Computed values

| Crystal | Symmetry | System | Method | Result | experiment |
|---|---|---|---|---|---|
| monoclinic Ag3Cu3Sn2 intermetallic | Pm | - | DFT (PBEsol) | lattice constant a 5.071 Å; lattice constant b 4.519 Å; lattice constant c 5.616 Å; density 9.703 g/cm³; mean distance to the nearest neighbour 2.734 Å; β of the conventional cell 91.56 ° | - |
| monoclinic Bi3SbSe3Te3 | Cm | +3% biaxial strain in the (001) plane | r2SCAN meta-GGA | lattice constant a 21.71 Å; lattice constant b 4.384 Å; lattice constant c 7.274 Å; density 6.671 g/cm³; mean distance to the nearest neighbour 2.947 Å; shortest distance from Se to its first shell of neighbours 2.848 Å | - |
| orthorhombic MgScGe2 (magnesium scandium germanide) | Amm2 | -0.8% biaxial strain in the (001) plane | DFT (PBEsol) | lattice constant a 3.716 Å; lattice constant b 4.008 Å; lattice constant c 10.01 Å; density 4.777 g/cm³; mean distance to the nearest neighbour 2.660 Å; shortest distance from Sc to its first shell of neighbours 2.766 Å | - |
| monoclinic SnHfSiO6 | P2 | +3% uniaxial strain along [010] | DFT-LDA | lattice constant a 5.477 Å; lattice constant b 6.469 Å; lattice constant c 5.607 Å; density 3.957 g/cm³; mean distance to the nearest neighbour 1.752 Å; shortest distance from O to its first shell of neighbours 1.619 Å | - |
| hexagonal Al5C3N | P63/mmc | - | DFT (PBEsol) | lattice constant a 3.332 Å; lattice constant c 20.83 Å; density 3.068 g/cm³; mean distance to the nearest neighbour 1.955 Å; shortest distance from N to its first shell of neighbours 1.924 Å; longest distance from N to its first shell of neighbours 2.003 Å | Al5C3N (P63mc): density = 3.039 g/cm³ (X-ray density, X-ray diffraction) |
| trigonal Hf2TaSe6 (hafnium tantalum selenide) | P-3m1 | - | rev-vdW-DF2 | lattice constant a 3.649 Å; lattice constant c 18.53 Å; density 7.862 g/cm³; mean distance to the nearest neighbour 2.650 Å; shortest distance from Ta to its first shell of neighbours 2.638 Å; longest distance from Ta to its first shell of neighbours 2.638 Å | - |
| cubic FeNi intermetallic | Pm-3m | - | DFT (PBE) | lattice constant a 2.858 Å; density 8.149 g/cm³; mean distance to the nearest neighbour 2.475 Å; shortest distance from Ni to another atom 2.475 Å | FeNi (tetrataenite, P4/mmm): density = 8.275 g/cm³ (calculated from cell) |
| trigonal In6As5N | P31m | +2.4% biaxial strain in the (0001) plane | r2SCAN meta-GGA | lattice constant a 7.401 Å; lattice constant c 6.761 Å; density 5.579 g/cm³; mean distance to the nearest neighbour 2.467 Å; shortest distance from N to its first shell of neighbours 2.204 Å; longest distance from N to its first shell of neighbours 2.244 Å | - |
| hexagonal InGaSSe | P-6m2 | - | PBE+D3(BJ) | lattice constant a 3.808 Å; lattice constant c 16.13 Å; density 4.848 g/cm³; mean distance to the nearest neighbour 2.511 Å; shortest distance from Ga to its first shell of neighbours 2.414 Å; longest distance from Ga to its first shell of neighbours 2.461 Å | - |
| monoclinic CdZn5O6 (cadmium zinc oxide) | Cm | -1.5% biaxial strain in the (010) plane | DFT (PBE) | lattice constant a 12.07 Å; lattice constant b 3.382 Å; lattice constant c 7.803 Å; density 5.770 g/cm³; mean distance to the nearest neighbour 2.002 Å; shortest distance from O to its first shell of neighbours 1.963 Å | - |
| tetragonal Sr2MnFeO6 (strontium manganese iron oxide) | P4/mmm | +1.5% biaxial strain in the (001) plane | DFT (PBEsol) | lattice constant a 3.850 Å; lattice constant c 7.521 Å; density 5.691 g/cm³; mean distance to the nearest neighbour 2.058 Å; shortest distance from O to its first shell of neighbours 1.868 Å; longest distance from O to its first shell of neighbours 1.925 Å | - |
| Mn3Fe2Ni5 | P4/mmm | - | DFT (PBE) | lattice constant a 2.977 Å; lattice constant c 13.63 Å; density 7.830 g/cm³; mean distance to the nearest neighbour 2.501 Å | - |